Computed values

| Formula | Functional | Remark | Vacancy-mediated migration barrier of substitutional Al on Cu sites, as an Al–vacancy pair [eV] |
|---|---|---|---|
| Al diffusion in bulk Cu | r2SCAN+rVV10 | the same calculation in r2SCAN missed its lab check | 0.79 |